Relaxed structures from a DFT study of interstitial O near the interface of amorphous SiO2 on amorphous InGaZnO4 (model 2)

They can include metastable forms and reference structures, such as a clean host or a free molecule. Learned potentials proposed many of the starting structures, and made any amorphous part.

A periodic cell (Ga20In20O151Si35Zn20, charge -1, net moment 1 μB), relaxed in r2SCAN:
246
Lattice="11 0 0 0 11 0 0 0 26.7144" pbc="T T T"
In 8.168 5.303 0.021
O 3.541 9.027 0.136
In 10.874 8.854 0.196
O 5.516 1.616 0.306
O 7.514 3.344 0.474
Zn 10.874 3.45 0.65
O 6.708 6.665 0.73
Zn 5.813 10.86 0.815
O 9.735 10.408 0.943
O 6.631 9.201 1.015
Ga 2.619 10.556 1.065
Zn 2.669 7.575 1.246
Zn 4.367 2.834 1.288
O 9.761 7.728 1.524
O 3.925 6.245 1.718
O 1.446 9.285 1.823
O 4.194 10.952 1.913
O 8.886 5.193 2.043
O 9.918 2.488 2.122
O 0.853 4.506 2.099
Zn 10.413 0.633 2.249
O 1.413 0.591 2.262
Zn 10.768 6.28 2.316
In 8.437 9.149 2.333
In 8.01 3.279 2.635
In 5.708 6.571 2.615
O 3.598 3.234 2.932
O 1.54 6.953 2.875
In 2.761 5.169 3.126
O 6.625 1.966 3.433
O 7.437 7.566 3.496
O 8.981 10.81 3.519
Ga 4.582 10.222 3.557
In 0.076 3.477 3.737
O 6.725 4.99 3.674
Ga 1.611 8.603 3.687
Ga 8.486 5.897 3.796
O 3.509 8.75 3.783
O 6.396 10.137 3.804
Zn 1.959 0.779 4.17
Zn 4.842 2.367 4.157
O 9.168 4.022 4.435
O 4.415 6.216 4.437
O 10.091 6.618 4.374
Ga 7.383 0.609 4.47
O 3.851 0.615 4.551
O 0.439 1.76 4.73
O 0.898 10.006 4.664
Zn 10.199 0.195 5.112
O 1.612 4.622 5.077
Zn 6.85 8.61 5.16
Ga 5.739 5.125 5.341
Ga 3.697 7.681 5.468
O 1.756 7.759 5.577
O 8.663 1.305 5.66
O 4.587 3.637 5.665
O 5.004 9.005 5.999
In 0.252 6.274 6.091
O 8.247 9.544 6.132
Ga 2.786 3.643 6.205
O 6.621 6.708 6.176
O 6.17 0.954 6.26
In 9.076 3.224 6.423
O 7.069 4.205 6.427
Ga 1.07 9.466 6.511
In 4.266 0.101 6.58
O 2.597 1.819 6.611
O 10.989 10.967 6.979
O 9.563 5.293 7.148
O 3.945 6.688 7.069
Zn 7.86 0.366 7.293
Zn 6.163 2.685 7.281
Ga 7.737 5.765 7.342
O 2.673 9.86 7.317
Ga 0.927 1.473 7.421
O 10.903 2.999 7.491
Zn 5.542 7.744 7.52
O 10.84 8.319 7.477
Ga 9.028 8.821 7.588
O 2.786 4.157 7.968
O 8.059 2.251 8.142
O 1.046 6.117 8.202
Ga 2.951 5.978 8.412
O 8.198 7.378 8.377
O 4.459 0.557 8.658
Zn 0.007 4.516 8.683
Zn 3.306 2.458 8.833
O 8.362 10.111 8.81
O 5.388 3.051 9.009
O 7.184 5.217 9.097
O 5.402 8.683 9.12
O 1.633 1.386 9.154
Ga 0.633 7.805 9.239
In 3.537 9.687 9.215
O 2.55 7.736 9.604
Ga 8.594 2.71 9.818
Ga 8.695 6.169 9.836
Ga 5.629 4.631 9.932
O 4.162 5.765 9.857
Zn 9.841 10.581 10.005
O 0.479 9.55 10.08
O 9.488 4.386 10.176
O 9.92 1.506 10.263
O 10.318 7.049 10.276
In 7.039 8.973 10.314
In 5.266 1.345 10.453
Ga 0.668 1.994 10.554
O 3.677 2.639 10.847
O 1.034 3.808 10.885
O 7.336 2.181 11.111
O 3.494 10.577 11.106
Ga 3.688 7.088 11.172
O 7.867 7.138 11.194
O 6.106 10.636 11.361
O 8.741 9.755 11.541
Ga 2.743 3.909 11.675
O 5.889 4.744 11.774
In 1.563 10.121 11.763
Zn 10.579 4.701 11.92
O 5.282 7.868 11.931
O 0.908 1.104 12.14
In 9.661 7.959 12.248
O 2.962 5.685 12.271
O 2.694 8.269 12.332
In 7.685 0.44 12.419
Zn 6.919 3.403 12.688
In 6.68 6.424 12.78
In 4.401 9.656 12.803
O 10.763 6.312 12.896
Zn 1.454 7.046 13.198
O 0.285 9.084 13.328
O 6.207 1.839 13.511
O 2.629 3.404 13.456
O 8.091 4.759 13.53
O 10.363 3.494 13.641
O 8.153 7.613 13.838
O 2.436 10.506 13.838
O 9.008 0.801 13.864
In 0.967 2.118 13.915
In 3.468 5.083 14.283
O 5.595 10.481 14.257
O 5.288 6.21 14.443
Si 1.127 9.867 14.507
Si 9.189 4.14 14.582
Si 5.633 1.005 14.786
O 0.165 0.081 15.041
O 2.172 6.496 15.131
Si 9.522 0.043 15.16
O 4.178 1.557 15.264
O 8.901 9.577 15.333
Si 8.155 8.16 15.354
O 8.303 3.092 15.457
O 4.024 8.244 15.619
O 9.863 5.078 15.75
Si 5.297 7.243 15.723
O 1.653 2.479 15.77
O 6.598 8.153 15.828
O 1.425 8.915 15.775
O 6.615 1.197 16.083
Si 2.522 7.779 16.076
Si 3.18 2.421 16.171
O 3.885 3.997 16.192
O 9.205 0.853 16.517
Si 7.997 1.921 16.52
O 8.907 7.322 16.496
O 5.085 6.248 16.986
Si 9.401 5.907 17.065
Si 4.644 4.771 17.459
O 3.193 1.943 17.707
O 2.567 7.573 17.666
O 5.912 3.93 17.917
O 8.209 5.154 17.861
O 7.996 2.504 18.029
O 10.545 6.229 18.166
O 0.758 0.81 18.444
Si 7.415 3.92 18.529
O 3.613 4.87 18.67
Si 2.036 1.792 18.819
O 1.417 3.228 19.235
Si 2.579 7.961 19.236
O 9.859 9.827 19.289
O 2.998 9.491 19.532
Si 10.86 0.091 19.598
Si 10.839 6.6 19.722
O 1.12 7.575 19.797
O 2.876 1.109 20.033
O 3.642 7.073 20.048
O 7.434 4.019 20.134
Si 3.782 5.479 20.172
O 9.949 1.174 20.409
O 0.103 5.186 20.488
O 9.674 7.475 20.458
Si 1.24 4.031 20.633
Si 9.28 9.041 20.632
Si 2.543 10.632 20.605
O 5.237 5.238 20.741
O 0.945 10.52 20.666
O 7.682 9.135 20.946
O 2.622 4.782 21.042
Si 6.545 4.569 21.384
O 0.938 2.888 21.723
Si 9.436 0.627 21.858
O 9.812 10 21.89
O 7.818 0.614 21.951
O 3.112 10.492 22.087
O 7.331 5.716 22.19
O 5.601 10.113 22.155
Si 7.194 10.111 22.182
O 6.063 3.349 22.305
O 10.109 1.522 23.022
Si 4.399 10.766 23.017
Si 0.514 2.353 23.177
O 4.734 1.309 23.281
O 9.482 4.972 23.426
Si 8.215 5.986 23.522
O 8.901 7.48 23.491
Si 5.346 2.766 23.628
O 7.654 9.705 23.685
O 1.532 1.374 23.963
O 0.505 3.641 24.134
O 4.091 3.682 24.099
O 0.605 6.288 24.243
O 4.171 10.041 24.435
Si 10.679 4.963 24.498
Si 8.735 8.779 24.454
O 2.975 7.675 24.593
O 6.487 2.706 24.76
O 7.423 5.71 24.871
O 10.047 9.579 24.996
Si 1.863 6.652 25.2
Si 3.998 8.712 25.333
O 5.488 8.079 25.482
Si 1.527 1.483 25.608
Si 3.507 3.96 25.601
O 2.534 5.247 25.567
O 8.092 8.22 25.844
Zn 9.582 0.461 25.993
O 7.768 0.865 26.136
O 2.554 2.67 26.081
O 10.179 4.838 26.054
O 1.94 0.048 26.177
O 0.025 1.835 26.167
Si 6.854 2.17 26.244
O 1.256 7.326 26.546
Si 6.668 8.026 26.572
O 4.65 4.13 26.669

A periodic cell (Ga20In20O151Si35Zn20, charge -2), relaxed in r2SCAN:
246
Lattice="11 0 0 0 11 0 0 0 26.7144" pbc="T T T"
In 8.203 5.343 0.016
O 7.497 0.918 0.072
In 10.975 9.002 0.079
O 3.519 9.118 0.092
Zn 9.354 1.037 0.163
O 5.143 1.702 0.217
O 7.205 3.514 0.559
Zn 10.889 3.472 0.578
O 3.725 3.917 0.697
O 6.755 6.68 0.728
Zn 5.865 10.933 0.843
O 6.691 9.217 1.044
Ga 2.538 10.553 1.043
O 9.964 10.504 1.128
Zn 2.662 7.678 1.242
O 9.826 7.788 1.404
Zn 3.638 2.112 1.508
O 4.08 6.465 1.597
O 9.749 2.382 1.804
O 1.478 9.25 1.831
O 1.862 1.098 1.907
O 4.226 10.935 1.885
O 0.842 4.434 1.994
O 8.972 5.199 2.011
Zn 10.833 6.366 2.224
In 8.57 9.19 2.309
Zn 10.825 0.747 2.4
In 2.888 4.999 2.456
In 8.015 3.287 2.617
In 5.792 6.678 2.651
O 1.627 6.807 2.868
O 3.348 3.1 3.294
O 6.639 1.98 3.45
O 7.545 7.603 3.501
Ga 1.586 8.525 3.634
Ga 4.557 10.215 3.55
O 8.906 10.812 3.55
O 6.795 5.018 3.671
Ga 8.538 5.916 3.747
In 0.145 3.629 3.78
O 3.475 8.768 3.814
Zn 2.245 1.359 3.891
O 6.351 10.124 3.858
O 0.369 1.616 4.171
Zn 4.954 2.436 4.252
O 10.159 6.547 4.332
Ga 7.398 0.591 4.449
O 9.198 3.953 4.392
O 4.554 6.284 4.408
O 3.919 0.65 4.534
O 0.672 9.79 4.615
Zn 10.206 0.133 5.054
Zn 6.861 8.629 5.159
O 1.411 4.547 5.274
Ga 5.783 5.183 5.345
Ga 3.713 7.648 5.431
O 1.799 7.712 5.604
O 8.686 1.29 5.668
O 4.63 3.694 5.753
O 4.987 8.995 6.03
In 0.293 6.259 6.08
Ga 2.788 3.666 6.184
O 6.676 6.744 6.212
O 8.23 9.546 6.181
O 6.159 0.982 6.28
In 9.06 3.208 6.41
O 7.106 4.229 6.431
Ga 1.065 9.439 6.43
In 4.257 0.085 6.542
O 2.506 1.833 6.467
O 0.01 10.974 6.912
O 3.974 6.63 7.053
O 9.588 5.285 7.152
Zn 7.858 0.365 7.277
Zn 6.146 2.719 7.272
O 2.637 9.9 7.301
Ga 0.943 1.442 7.434
Ga 7.772 5.78 7.363
O 10.857 2.93 7.517
Zn 5.528 7.746 7.518
O 10.859 8.32 7.497
Ga 9.054 8.826 7.605
O 2.78 4.12 7.979
O 8.038 2.248 8.154
O 1.065 6.107 8.245
Ga 2.967 5.947 8.398
O 8.24 7.384 8.428
O 4.426 0.589 8.636
Zn 0.003 4.503 8.613
O 8.374 10.116 8.829
Zn 3.322 2.465 8.858
O 5.404 3.062 9.028
O 7.206 5.223 9.116
O 5.398 8.688 9.123
O 1.653 1.385 9.157
Ga 0.647 7.798 9.239
In 3.524 9.7 9.182
O 2.57 7.75 9.608
Ga 8.609 2.703 9.811
Ga 5.649 4.643 9.94
O 4.163 5.75 9.861
Ga 8.729 6.16 9.863
Zn 9.851 10.57 10.019
O 0.49 9.55 10.086
O 9.508 4.375 10.187
O 9.927 1.495 10.278
O 10.348 7.047 10.317
In 7.064 8.953 10.283
In 5.293 1.339 10.424
Ga 0.675 1.983 10.556
O 3.694 2.613 10.872
O 1.047 3.78 10.934
O 7.356 2.172 11.122
O 3.487 10.563 11.092
Ga 3.682 7.086 11.157
O 7.881 7.121 11.22
O 6.112 10.622 11.337
O 8.747 9.736 11.552
Ga 2.762 3.893 11.687
O 5.896 4.737 11.788
In 1.567 10.104 11.771
Zn 10.59 4.687 11.932
O 5.282 7.847 11.923
O 0.899 1.085 12.146
O 2.964 5.678 12.27
In 9.662 7.942 12.272
O 2.695 8.257 12.344
In 7.689 0.421 12.406
Zn 6.919 3.387 12.693
In 6.677 6.418 12.794
In 4.415 9.645 12.761
O 10.756 6.284 12.935
Zn 1.451 7.032 13.193
O 0.28 9.066 13.338
O 6.216 1.816 13.512
O 2.639 3.4 13.472
O 8.061 4.723 13.603
O 10.335 3.45 13.668
O 2.419 10.5 13.849
O 8.932 0.68 13.936
In 0.972 2.104 13.912
O 8.149 7.589 13.869
O 5.569 10.458 14.24
In 3.467 5.09 14.282
O 5.272 6.231 14.451
Si 1.116 9.855 14.518
Si 9.17 4.085 14.629
Si 5.621 0.978 14.771
O 0.149 0.062 15.06
O 2.16 6.482 15.144
O 4.17 1.549 15.239
Si 9.511 10.956 15.218
Si 8.131 8.1 15.398
O 8.995 9.451 15.444
O 8.308 3.023 15.514
Si 5.278 7.259 15.736
O 3.995 8.242 15.66
O 1.651 2.482 15.766
O 9.848 5.01 15.809
O 6.559 8.202 15.814
O 1.403 8.901 15.789
O 6.585 1.138 16.086
Si 3.183 2.42 16.149
Si 2.494 7.762 16.097
O 3.907 3.988 16.18
O 9.168 0.764 16.57
Si 7.967 1.841 16.552
O 8.721 7.164 16.559
O 5.098 6.246 16.993
Si 9.373 5.818 17.133
Si 4.658 4.763 17.452
O 3.191 1.929 17.681
O 2.528 7.544 17.687
O 5.929 3.932 17.915
O 8.306 5.002 18.038
O 7.919 2.382 18.075
O 10.546 6.267 18.157
O 0.743 0.773 18.391
Si 7.391 3.802 18.612
O 3.607 4.843 18.649
Si 2.009 1.769 18.769
O 1.379 3.205 19.175
Si 2.568 7.926 19.259
O 9.834 9.789 19.252
Si 10.829 0.064 19.546
O 2.986 9.457 19.548
Si 10.819 6.585 19.732
O 1.124 7.526 19.847
O 2.851 1.094 19.984
O 3.651 7.031 20.042
O 7.309 3.816 20.22
Si 3.747 5.432 20.16
O 9.899 1.165 20.305
O 0.043 5.14 20.454
O 9.659 7.47 20.46
Si 1.186 3.987 20.586
Si 9.244 9.035 20.616
O 0.918 10.514 20.623
Si 2.517 10.63 20.583
O 5.171 5.128 20.768
O 2.557 4.755 21.002
O 7.647 9.108 20.952
Si 6.457 4.462 21.457
O 0.917 2.82 21.656
O 7.739 0.612 21.847
Si 9.353 0.662 21.762
O 9.772 10.045 21.829
O 3.102 10.535 22.056
O 7.283 5.633 22.166
O 5.59 10.134 22.215
Si 7.186 10.103 22.193
O 5.94 3.362 22.5
O 9.943 1.637 22.89
Si 4.356 10.776 23.037
Si 0.405 2.322 23.105
O 4.633 1.321 23.398
O 9.483 4.974 23.356
O 8.764 7.444 23.404
Si 8.174 5.93 23.49
O 7.733 9.75 23.677
O 1.291 1.208 23.869
Si 5.362 2.699 23.854
O 0.501 3.624 24.035
O 0.624 6.266 24.208
Si 10.681 4.949 24.427
Si 8.774 8.72 24.417
O 4.074 9.981 24.394
O 4.305 3.639 24.646
O 3.038 7.538 24.656
O 6.617 2.471 24.846
O 7.415 5.606 24.849
O 10.186 9.291 24.873
Si 1.849 6.58 25.232
Si 3.991 8.681 25.34
Si 1.265 1.27 25.516
O 5.5 8.117 25.517
O 2.399 5.104 25.582
O 8.083 8.212 25.803
O 2.385 2.383 25.922
Si 3.253 3.77 25.885
O 10.856 1.889 26.047
O 10.162 4.823 25.977
O 1.558 10.816 26.148
Si 6.596 2.235 26.459
O 1.262 7.284 26.557
Si 6.696 8.06 26.596

A periodic cell (Ga20In20O151Si35Zn20, charge -2), relaxed in r2SCAN:
246
Lattice="11 0 0 0 11 0 0 0 26.7144" pbc="T T T"
Zn 9.154 1.509 0.045
O 3.636 9.114 0.128
In 10.997 9.226 0.085
O 6.816 1.362 0.49
Zn 10.976 3.694 0.644
O 6.776 6.563 0.666
O 6.785 9.223 0.941
O 9.739 10.84 0.867
Zn 5.857 10.867 0.861
O 6.948 3.858 1.066
Ga 2.637 10.612 1.118
Zn 2.665 7.66 1.2
O 9.913 8.151 1.488
O 3.79 6.224 1.645
Zn 2.643 2.667 1.728
In 5.461 5.156 1.665
O 1.512 9.311 1.792
O 4.276 0.035 1.86
O 9.805 2.64 1.912
O 9.145 5.382 2.02
O 1.754 1.026 2.13
O 1.266 4.123 2.103
Zn 10.657 6.65 2.349
In 8.471 9.39 2.284
Zn 10.608 0.85 2.361
O 4.011 3.618 2.693
In 8.022 3.342 2.8
O 1.449 6.946 2.907
In 2.777 5.355 3.273
O 7.685 7.856 3.516
Ga 4.585 10.251 3.519
O 8.966 10.987 3.523
O 6.656 2.069 3.626
O 6.733 5.119 3.58
Ga 8.368 6.182 3.608
Ga 1.59 8.659 3.608
In 0.047 3.619 3.721
O 3.458 8.83 3.809
O 6.38 10.234 3.794
Zn 4.831 2.427 4.017
Zn 1.942 0.803 4.18
O 0.255 1.67 4.289
O 10.047 6.565 4.396
O 3.855 0.69 4.487
Ga 7.378 0.651 4.526
O 9.188 3.969 4.473
O 4.234 6.194 4.573
O 0.886 10.049 4.619
Zn 10.139 0.195 5.124
O 1.557 4.604 5.08
Zn 6.85 8.653 5.064
Ga 5.716 5.213 5.208
Ga 3.663 7.74 5.476
O 4.571 3.633 5.603
O 1.703 7.794 5.576
O 8.642 1.3 5.767
O 4.993 9.065 5.971
In 0.195 6.321 6.093
O 6.585 6.759 6.135
Ga 2.786 3.641 6.166
O 8.193 9.598 6.162
O 6.134 0.972 6.327
O 2.445 1.816 6.438
In 9.009 3.241 6.44
O 7.018 4.26 6.369
In 4.24 0.121 6.527
Ga 1.053 9.47 6.463
O 10.98 10.975 6.947
Zn 6.079 2.755 7.2
O 9.515 5.316 7.2
O 3.883 6.865 7.159
Zn 7.794 0.392 7.347
Ga 7.677 5.8 7.301
O 2.64 9.904 7.291
Ga 0.891 1.476 7.439
O 10.863 2.999 7.471
Zn 5.559 7.824 7.474
O 10.807 8.335 7.479
Ga 8.993 8.852 7.581
O 2.808 4.152 7.927
O 7.996 2.302 8.17
O 1.024 6.109 8.198
Ga 2.931 5.981 8.396
O 8.151 7.415 8.378
O 4.381 0.591 8.634
Zn 10.928 4.535 8.636
O 8.339 10.127 8.841
Zn 3.3 2.489 8.858
O 5.367 3.066 8.986
O 1.628 1.419 9.142
O 7.147 5.245 9.072
O 5.391 8.711 9.111
Ga 0.606 7.805 9.225
In 3.515 9.677 9.171
O 2.511 7.742 9.631
Ga 8.575 2.708 9.827
Ga 8.669 6.169 9.802
Ga 5.611 4.64 9.914
O 4.114 5.735 9.865
Zn 9.813 10.576 10.033
O 0.445 9.547 10.078
O 9.459 4.384 10.187
O 9.909 1.504 10.259
O 10.292 7.042 10.262
In 7.036 8.951 10.291
In 5.285 1.336 10.392
Ga 0.656 1.976 10.56
O 3.687 2.613 10.858
O 1.025 3.776 10.921
O 7.324 2.148 11.121
O 3.462 10.533 11.082
Ga 3.658 7.067 11.167
O 7.853 7.114 11.193
O 6.079 10.62 11.339
O 8.717 9.724 11.559
Ga 2.74 3.877 11.679
O 5.887 4.719 11.761
In 1.548 10.07 11.755
Zn 10.549 4.664 11.919
O 5.264 7.83 11.924
O 0.893 1.058 12.133
In 9.645 7.924 12.242
O 2.957 5.648 12.282
O 2.681 8.231 12.349
In 7.646 0.398 12.433
Zn 6.898 3.371 12.683
In 6.667 6.395 12.771
In 4.396 9.634 12.761
O 10.741 6.274 12.89
Zn 1.445 6.982 13.18
O 0.279 9.039 13.326
O 6.213 1.808 13.534
O 2.638 3.349 13.458
O 10.351 3.426 13.641
O 8.075 4.694 13.564
O 8.147 7.545 13.849
O 2.433 10.469 13.836
O 8.981 0.681 13.885
In 0.973 2.064 13.908
O 5.599 10.434 14.226
In 3.481 5.022 14.279
O 5.294 6.151 14.45
Si 1.134 9.81 14.504
Si 9.18 4.058 14.596
Si 5.633 0.948 14.785
O 0.169 0.016 15.047
O 2.159 6.425 15.091
Si 9.529 10.935 15.171
O 4.177 1.494 15.26
Si 8.155 8.065 15.375
O 8.959 9.451 15.374
O 8.316 2.991 15.471
O 4.019 8.166 15.641
Si 5.3 7.178 15.737
O 1.653 2.418 15.768
O 9.865 4.98 15.771
O 6.591 8.105 15.833
O 1.435 8.848 15.767
O 6.612 1.105 16.088
Si 2.51 7.688 16.055
Si 3.179 2.354 16.171
O 3.885 3.93 16.195
O 9.201 0.738 16.527
Si 8.003 1.813 16.523
O 8.847 7.185 16.524
O 5.101 6.171 16.996
Si 9.413 5.799 17.097
Si 4.682 4.681 17.452
O 2.535 7.386 17.628
O 3.204 1.853 17.698
O 5.971 3.837 17.837
O 8.28 5.018 17.948
O 8.01 2.369 18.039
O 10.58 6.161 18.16
O 0.773 0.716 18.433
Si 7.432 3.781 18.543
O 3.7 4.723 18.704
Si 2.062 1.675 18.825
Si 2.623 7.804 19.189
O 1.468 3.111 19.266
O 9.856 9.735 19.29
O 3.023 9.352 19.391
Si 10.882 10.981 19.588
Si 10.881 6.483 19.731
O 1.201 7.403 19.822
O 2.912 0.948 20.007
O 3.74 6.961 19.982
O 7.368 3.809 20.142
Si 3.832 5.369 20.195
O 10.023 1.08 20.427
O 0.1 5.048 20.471
O 9.743 7.385 20.465
Si 2.583 10.447 20.519
O 0.989 10.346 20.593
Si 1.269 3.929 20.653
Si 9.335 8.944 20.663
O 5.24 5.089 20.854
O 2.623 4.736 21.038
O 7.751 9.021 21.018
Si 6.57 4.397 21.436
O 1.022 2.792 21.76
Si 9.508 0.537 21.883
O 9.898 9.916 21.89
O 7.888 0.511 21.968
O 3.182 10.172 21.965
O 7.45 5.53 22.136
O 5.704 9.955 22.236
Si 7.296 10.003 22.269
O 6.138 3.215 22.425
Si 4.402 10.596 22.932
O 4.572 1.19 22.955
O 10.182 1.449 23.025
Si 0.568 2.285 23.222
O 9.651 4.99 23.409
O 8.864 7.398 23.394
Si 8.287 5.877 23.485
Si 5.255 2.511 23.582
O 7.813 9.666 23.765
O 4.012 3.48 24.044
O 1.574 1.328 24.06
O 0.582 3.581 24.156
O 0.957 6.136 24.184
O 4.152 10.005 24.402
Si 10.854 4.974 24.467
Si 8.876 8.631 24.46
O 3.21 7.526 24.685
O 7.471 5.569 24.808
O 6.122 2.148 24.867
O 10.293 9.234 24.859
Si 2.067 6.542 25.298
Si 4.118 8.698 25.367
O 5.628 8.133 25.496
Si 3.646 3.751 25.598
Si 1.485 1.434 25.698
O 2.799 5.12 25.757
O 8.222 8.065 25.841
O 8.242 3.054 25.95
O 10.396 5.032 26.035
O 2.715 2.493 26.234
O 1.731 10.94 26.247
O 0.129 2.054 26.281
Si 6.633 2.749 26.368
O 5.022 3.705 26.474
O 1.335 7.308 26.512
Si 6.796 7.976 26.601
In 8.338 5.203 26.667

A periodic cell (Ga20In20O151Si35Zn20, charge +1, net moment 1 μB), relaxed in r2SCAN:
246
Lattice="11 0 0 0 11 0 0 0 26.7144" pbc="T T T"
In 0.019 9.013 0.026
O 7.04 1.481 0.139
In 8.457 5.852 0.104
O 3.51 8.966 0.134
Zn 9.082 1.165 0.232
O 7.323 3.965 0.51
Zn 10.743 3.543 0.617
O 6.705 6.922 0.757
Zn 5.919 0.221 0.95
O 6.802 9.504 0.869
O 9.765 10.527 0.965
Ga 2.592 10.451 1.087
Zn 2.647 7.485 1.211
O 9.719 7.765 1.226
Zn 2.233 2.471 1.485
O 3.92 6.141 1.724
O 9.634 2.427 1.829
O 1.436 9.155 1.798
O 4.28 10.933 1.771
O 4.09 2.707 2.087
O 1.201 4.008 2.075
O 9.117 5.321 2.117
O 1.692 0.803 2.169
In 8.482 9.188 2.206
Zn 10.652 0.657 2.418
Zn 10.666 6.628 2.421
In 7.917 3.45 2.554
In 5.706 6.624 2.586
O 1.464 6.856 2.936
O 4.133 3.474 3.17
In 2.786 5.279 3.272
O 6.73 1.957 3.365
O 7.47 7.629 3.441
Ga 4.614 10.263 3.477
O 9.086 10.715 3.516
Ga 1.66 8.607 3.636
O 6.759 5.058 3.657
O 3.56 8.76 3.718
In 0.044 3.563 3.773
O 6.43 10.182 3.753
Ga 8.48 5.97 3.862
O 0.208 1.606 4.232
Ga 7.573 0.584 4.276
Zn 1.977 0.823 4.295
O 9.159 4.058 4.411
O 4.433 6.269 4.424
O 10.045 6.756 4.445
O 3.916 0.626 4.513
Zn 5.218 2.207 4.586
O 0.975 10.025 4.637
O 1.596 4.577 5.011
Zn 6.891 8.657 5.116
Zn 10.164 0.113 5.175
Ga 5.723 5.171 5.358
Ga 3.722 7.733 5.481
O 1.79 7.764 5.543
O 8.632 1.31 5.633
O 4.542 3.705 5.68
O 5.043 9.031 5.973
O 6.649 6.742 6.123
O 8.258 9.6 6.119
Ga 2.743 3.613 6.195
In 0.19 6.388 6.173
O 6.059 1.141 6.255
O 2.376 1.785 6.297
In 9.033 3.242 6.419
O 7.04 4.228 6.414
Ga 1.103 9.472 6.483
In 4.288 0.06 6.58
O 0.004 10.968 6.949
O 3.985 6.675 7.041
O 9.54 5.306 7.11
Zn 7.813 0.402 7.259
Ga 7.736 5.803 7.33
O 2.699 9.848 7.295
Ga 0.893 1.486 7.44
Zn 6.177 2.757 7.413
O 10.912 3.037 7.384
O 10.844 8.329 7.434
Zn 5.575 7.757 7.512
Ga 9.021 8.866 7.594
O 2.765 4.127 7.944
O 8.055 2.273 8.132
O 1.051 6.109 8.18
O 8.196 7.405 8.348
Ga 2.962 5.984 8.386
O 4.413 0.618 8.64
Zn 0.044 4.481 8.712
O 8.346 10.152 8.788
Zn 3.336 2.515 8.911
O 1.667 1.437 9.102
O 5.375 3.082 9.096
O 7.175 5.249 9.068
O 5.412 8.75 9.067
Ga 0.646 7.831 9.246
In 3.531 9.713 9.226
O 2.555 7.744 9.554
Ga 8.599 2.698 9.831
O 4.159 5.777 9.829
Ga 8.7 6.182 9.825
Ga 5.649 4.683 9.963
O 0.496 9.589 10.036
Zn 9.815 10.582 10.027
O 9.972 1.515 10.146
O 9.485 4.391 10.14
O 10.309 7.082 10.237
In 7.012 8.963 10.335
In 5.233 1.34 10.51
Ga 0.697 1.994 10.541
O 1.028 3.829 10.811
O 3.626 2.614 10.892
O 7.355 2.161 11.114
O 3.485 10.599 11.103
Ga 3.688 7.087 11.163
O 7.861 7.129 11.183
O 6.088 10.628 11.349
O 8.726 9.75 11.529
Ga 2.713 3.93 11.682
O 5.893 4.753 11.784
In 1.55 10.121 11.764
Zn 10.566 4.683 11.915
O 5.29 7.88 11.889
O 0.897 1.108 12.12
O 2.975 5.693 12.257
In 9.648 7.957 12.26
O 2.687 8.271 12.289
In 7.632 0.407 12.466
Zn 6.934 3.401 12.688
O 10.77 6.312 12.846
In 6.682 6.429 12.797
In 4.375 9.643 12.815
Zn 1.452 7.052 13.202
O 0.293 9.071 13.319
O 2.563 3.435 13.449
O 6.171 1.845 13.479
O 8.092 4.767 13.509
O 10.342 3.486 13.6
O 9.018 0.778 13.838
O 8.153 7.611 13.834
O 2.439 10.488 13.819
In 0.934 2.111 13.915
O 5.616 10.487 14.215
In 3.459 5.082 14.289
O 5.276 6.222 14.428
Si 1.13 9.86 14.507
Si 9.18 4.132 14.565
Si 5.613 1.01 14.768
O 0.169 0.081 15.015
Si 9.524 0.028 15.146
O 2.165 6.515 15.096
O 4.151 1.547 15.23
O 8.917 9.558 15.318
O 8.291 3.07 15.412
Si 8.166 8.144 15.362
O 4.026 8.248 15.615
O 9.863 5.053 15.731
Si 5.295 7.24 15.726
O 1.633 2.474 15.756
O 6.607 8.137 15.829
O 1.429 8.921 15.778
O 6.603 1.195 16.052
Si 2.522 7.778 16.072
Si 3.162 2.414 16.15
O 3.873 3.988 16.17
O 9.197 0.841 16.492
Si 7.99 1.909 16.491
O 8.933 7.301 16.487
O 5.068 6.232 16.973
Si 9.41 5.878 17.057
Si 4.637 4.752 17.446
O 3.181 1.939 17.681
O 2.562 7.527 17.651
O 8.201 5.139 17.841
O 5.91 3.909 17.881
O 7.998 2.489 17.995
O 10.562 6.162 18.156
O 0.757 0.768 18.414
Si 7.41 3.898 18.497
O 3.617 4.831 18.668
Si 2.024 1.762 18.791
Si 2.576 7.916 19.223
O 1.396 3.179 19.251
O 9.879 9.76 19.256
O 2.99 9.451 19.495
Si 10.858 0.044 19.568
Si 10.851 6.539 19.714
O 1.123 7.525 19.789
O 2.892 1.083 19.983
O 3.64 7.033 20.041
O 7.423 3.967 20.105
Si 3.783 5.44 20.17
O 9.909 1.122 20.347
O 9.677 7.409 20.433
O 0.113 5.136 20.503
Si 1.246 3.981 20.649
Si 9.285 8.974 20.594
Si 2.555 10.611 20.55
O 0.956 10.518 20.654
O 5.24 5.212 20.752
O 7.69 9.03 20.948
O 2.637 4.723 21.046
Si 6.514 4.454 21.355
Si 9.372 0.574 21.784
O 0.957 2.851 21.772
O 9.805 9.963 21.834
O 7.75 0.518 21.886
O 3.189 10.507 22.007
O 5.955 3.178 22.177
Si 7.228 9.988 22.204
O 7.307 5.473 22.296
O 5.637 9.841 22.308
O 10.009 1.502 22.943
Si 4.415 10.604 23.025
Si 0.436 2.243 23.16
O 4.936 1.082 23.406
O 9.592 4.941 23.421
O 8.836 7.377 23.381
Si 8.252 5.864 23.542
Si 5.393 2.612 23.558
O 7.827 9.705 23.698
O 1.365 1.18 23.987
O 4.033 3.385 24.079
O 0.465 3.446 24.231
O 0.924 5.988 24.235
Si 8.868 8.658 24.37
O 3.904 9.926 24.395
Si 10.777 4.868 24.488
O 6.558 2.82 24.689
O 3.203 7.352 24.735
O 10.304 9.178 24.826
O 7.572 5.64 24.964
Si 2.054 6.369 25.326
Si 3.997 8.635 25.346
O 5.575 8.285 25.435
Si 1.259 1.248 25.609
Si 3.532 3.55 25.601
O 2.774 4.956 25.83
O 8.158 8.181 25.787
O 2.469 2.35 26.142
O 10.272 4.91 26.059
O 10.882 1.833 26.248
Si 6.455 2.948 26.306
O 1.593 10.804 26.25
O 4.85 3.266 26.535
Si 6.728 8.253 26.532
O 1.308 7.126 26.55
